Computed values

Task: estimate the DFT (r2SCAN) result for Sb segregated at the Σ7 (21-30)[0001] symmetric tilt grain boundary in hcp Ru (most stable site, one solute atom per 0.61 nm²).
Answer: minimum Sb-Ru distance from the solute 2.69 Å, Bader charge of the Sb solute 0.37 e and site volume of the Sb solute from Voronoi tessellation 17.5 Å^3